Computed values

compound; space group; case; functional; result
Lu3NbN4; Cmmm; -; SevenNet-0 (machine-learned potential); bulk modulus B 194 GPa
In3GaAlP5; Imm2; -; DFT (PBEsol); lowest optical phonon frequency at Γ (imaginary shown as negative) 55.89 cm⁻¹
GaAl4P5; I-4m2; -; r2SCAN meta-GGA; ΔE_f -0.70 eV per atom
NaGaO2; R-3m; under biaxial strain of +3% in the (0001) plane, other dimensions fixed; DFT-LDA; "strain energy per atom 21.36 meV per atom; mean in-plane normal stress in the tension-positive convention 10.72 GPa"